Calculated properties

Calculations on a Ga vacancy near the interface of an Al2SiO5 layer on a GaN(0001) substrate (1.5 Å into the GaN from interface 2, the N face, (000-1), of GaN against Al2SiO5, at a site bonded to 4 N) with r2SCAN (remark: one site in one model; a metastable level in HSE06; the same calculation in HSE06 missed its lab check) yield an E(0/-1) − E_V, with E_V of GaN of 0.93 eV. Calculations on S at the As position neighboring a Ga-site vacancy (SAs–VGa) in GaAs (charge -1, spin 1/2, about Cs symmetry, nucleus: As with 4 Ga at 2.45 to 2.47 Å, 4.16 Å from the atom with the most spin, mean of 2 alike) with HSE06 (remark: rough, as it's sensitive to the k-mesh) yield a C_Q(⁷⁵As) of -6.06 MHz and a η_EFG of 0.75. Calculations on a Ga atom (bonded to 4 O and 1 H; to 4 O without the defect; 1.68 Å from the defect) at an O vacancy holding one H (charge +1; as H on metal; the missing O was bonded to 2 Ga and 1 Zn; nearest metals Zn at 1.6 Å, Ga at 1.7 Å, Ga at 3.1 Å, Ga at 3.1 Å and Ga at 3.3 Å) in amorphous oxide with a metal composition of In:Ga:Zn = 1:4:1 with r2SCAN (remark: not checked against measurements; a learned potential made the glass; without the cell's charged background, about 0.2 eV higher per unit of positive charge; with the core hole its sign may differ) yield an initial-state Ga 1s core-level binding energy shift relative to the Ga average in the defect-free film of 0.39 eV and an initial-state Ga 1s core-level binding energy shift relative to the same atom in the defect-free structure of -0.02 eV. Calculations on Al(N(CH3)2)Cl* decomposition to Al(N(CH3)2)* + Cl* on the aluminum-terminated (100) surface of NiAl with optB88-vdW//rev-vdW-DF2 (remark: the same calculation in rev-vdW-DF2 missed its lab check) yield an activation energy (E_a) relative to the adsorbed reactant state of 0.51 eV.